compound; system; functional; remark; result
splitting of the silicon model compound Si(SiH3)(OH)2-SiH3 at the Si-Si bond by the HF2⁻ anion in water; 3 added explicit waters, c(etchant) = 1 mol/L, along the associative path; DLPNO-CCSD(T)/CBS//B3LYP-D4 plus ωB97M-V/SMD solvation; this method missed its lab check; "activation free energy at 25 °C (largest rise from the reactants or any earlier minimum) 56.9 kJ mol⁻¹; log₁₀(k_TST/s⁻¹) per bond (25 °C, [etchant] = 1 M) 2.8"
ZrCp(NMe2)3 adsorbed on bare AlN(10-10); coverage 0.59 per nm², reacted: split into ZrC9H17N2 (on Al and N) and C2H6N (on Al), 1 Zr-N bond opened; ωB97M-V//r2SCAN+rVV10; "not checked against measurements; other products may be lower"; energy change on reactive adsorption of the gas-phase molecule (negative if exothermic) -5.72 eV
acid dissociation [GaF2(H2O)4]⁺ ⇌ [GaF2(OH)(H2O)3] + H⁺ in water; -; PBE0-D3(BJ)/SMD//B3LYP-D4 with no outer waters and a literature proton hydration energy; "the same calculation in ωB97M-V/SMD missed its lab check; the method's mean absolute error on like measurements is 4.1 log units"; pK_a at 25 °C 5.7
α-quartz SiO2(0001) with a geminal silanol density of 9.7 nm⁻²; "N atom (in C8H25N4Zr; bonded to H, 2 C and Zr; donating an H bond to O) of reacted Zr(NMe2)4 (turned into C8H25N4Zr (with H from the slab, on O)), coverage 0.70 × 10¹⁴ cm⁻²"; HSE06 ΔSCF on r2SCAN+rVV10 geometries; "its lab check passed, but had no case like this; other products may be lower"; BE(N 1s) relative to E_vac of the surface prior to adsorption (single-line experimental calibration) 405.29 eV